Calculated properties

(010)-oriented MnFe4 surface (Fmmm), 7.8 Å film
functional: rMS-RPBEl
remark: doubtful
net magnetization: 2.12 μB per atom

SrLa3Rh8 (R3m), neutral Rh vacancy (site 1 of 4), 36-atom cell
functional: r²SCAN
average outward movement of the atoms coordinating the defect site: 0.048 Å
maximum host-atom displacement: 0.152 Å

(010)-oriented Ba2RuO2Se2 surface (C2/m), 10.0 Å film
functional: r²SCAN
E_surf: 0.71 J/m^2

Y3Ru2In (P4/mmm), Pb substituting for In, 1 in 4
functional: PET-MAD-S 1.6 (machine-learned potential)
ΔE_sub: 0.16 eV

VPdTe4 (Cm)
functional: HSE03
maximum site-projected spin moment: 1.659 μ_B

CuAlSTe (Cc), I-on-Te substitution, 1 in 10
functional: HSE
remark: doubtful: a missing or small moment may come from starting with too little spin, or none
calculated widest gap in the density of states around EF: 2.343 eV
calculated gap between the highest occupied and lowest unoccupied levels: 0.000 eV

MgBeSe2 (Cm), Cl-on-Se substitution (next to 1 Be), 1 in 24
functional: PBEsol0
calculated widest gap in the density of states around EF: 2.150 eV
calculated gap between the highest occupied and lowest unoccupied levels: 1.855 eV
total spin magnetic moment of the cell: 1 μ_B
maximum site-projected spin moment: 0.161 μ_B

V3Mn2Al2 (R-3m), neutral Mn-on-Al antisite defect, 28-atom cell
functional: r2SCAN+rVV10
remark: doubtful: the cells may be in different spin or electronic states, so their differences needn't come from the stated change
degree of spin polarisation around EF: 13.91 %
total spin magnetic moment of the cell: 14.59 μ_B

SnSi2GeSe8 (C2)
functional: r²SCAN
Voigt–Reuss–Hill shear modulus: 13.14 GPa
Young's modulus (Voigt–Reuss–Hill average): 32.40 GPa
alloy formation enthalpy from the C2 parent compounds SnGe3Se8 and SnSi3Se8: -5.357 meV per atom
Poisson's ratio (Voigt–Reuss–Hill average): 0.232
isotropic aggregate VP: 2.971 km s⁻¹
isotropic aggregate VS: 1.754 km s⁻¹

CsNa2F3 (Immm), (010) surface, 9.1 Å film
functional: r2SCAN+SOC
CBM depth below vacuum: 0.55 eV

α-nickel molybdate, Na-on-Mo substitution (site 2 of 2), 1 in 4
functional: r2SCAN+rVV10
remark: doubtful: it includes the strain energy of another functional's geometry
ΔE_sub: 8.68 eV

W2IrRh (I4/mmm)
functional: rMS-RPBEl
remark: doubtful: it includes the strain energy of another functional's geometry
formation energy: -0.26 eV/atom

Hf3Zr2Se10, free-standing 2D crystal
functional: r²SCAN
E_vac − E_VBM: 5.96 eV

(0001)-oriented Ni2Se3 surface (R-3c), 7.8 Å film
functional: GGA-PBEsol
E_surf: 0.28 J/m^2

ZrTiI4 (Cm), free-standing 2D crystal, 1 layer
functional: r2SCAN+D3(BJ)-ATM+SOC
remark: doubtful: it includes the strain energy of another functional's geometry
formation energy: -1.10 eV/atom

Mn2Ag2AlS6 (C2/m)
functional: PET-OMat-S (machine-learned potential)
V/N: 20.2 Å^3/atom

TiMoC (I4_1md)
functional: GGA-PBEsol
formation energy: -0.45 eV/atom

(110)-oriented ZnInSn surface (F-43m), 9.3 Å film
functional: HISS
remark: doubtful
near-Fermi-level density of states (DOS, window half-width ≈ 0.2 eV): 0.388 states/eV per atom

Ga5Al3Sb8 (Cm), Ge-on-Al substitution (site 2 of 3), 1 in 6
functional: WC
remark: doubtful: it includes the strain energy of another functional's geometry
ΔE_sub: 0.92 eV

CsClF6 (R-3)
functional: GGA-PBEsol
V/N: 17.4 Å^3/atom

Ba4As2Se (Fd-3m)
functional: PET-OMat-S+D3(BJ) (machine-learned potential)
Poisson's ratio (Voigt–Reuss–Hill average): 0.439

TaW3S5Se3 (P3m1), Nb-on-W substitution (site 1 of 3), 1 in 9
functional: r²SCAN
near-Fermi-level density of states (DOS, window half-width ≈ 0.4 eV): 0.254 states/eV per atom

In7AlAs5Sb3 (Pm), P substituting for Sb (site 1 of 3), 1 in 6
functional: PET-MAD-S 1.6 (machine-learned potential)
ΔE_sub: -0.18 eV

In3NP2 (Imm2), Se substituting for P, 1 in 10
functional: r2SCAN-L
remark: doubtful: it includes the strain energy of another functional's geometry
ΔE_sub: -0.28 eV

Pd8AgZn2 (Immm)
functional: r2SCAN+SOC
near-Fermi-level density of states (DOS, window half-width ≈ 0.4 eV): 0.851 states/eV per atom

Ti2Ni (Fd-3m), Ag-on-Ni substitution, 1 in 8
functional: r²SCAN
near-Fermi-level density of states (DOS, window half-width ≈ 0.4 eV): 1.201 states/eV per atom

(110)-oriented CaMgLa2 surface (P4/mmm), 8.5 Å film
functional: HSE
calculated energy band gap: 0.00 eV

Y3Pt4Ge4 (C2/m), neutral Y self-interstitial, 33-atom cell, from the pure elements
functional: SevenNet-0 (machine-learned potential)
defect formation enthalpy ΔHf: 1.51 eV

(10-10)-oriented Y3Pt2AgIn3 surface (P-62m), 20.0 Å film
functional: GGA-PBEsol
remark: doubtful
near-Fermi-level density of states (DOS, window half-width ≈ 0.2 eV): 0.587 states/eV per atom

Ag3Cu (P-6m2)
functional: r2SCAN+D4
near-Fermi-level density of states (DOS, window half-width ≈ 0.2 eV): 0.276 states/eV per atom
average vF: 13.00 10⁵ m/s

Ag2VAsO6 (P-1), Ge-on-As substitution, 1 in 4
functional: r²SCAN
cell parameter a: 6.269 Å
unit-cell parameter b: 6.437 Å
c: 7.141 Å
average bond length at the dopant site (4 nearest neighbors): 1.755 Å
ΔV_atom/V_atom: -0.554 %

CuAlSeS (P-4)
functional: r2SCAN-L
remark: doubtful: it includes the strain energy of another functional's geometry
formation energy: -0.82 eV/atom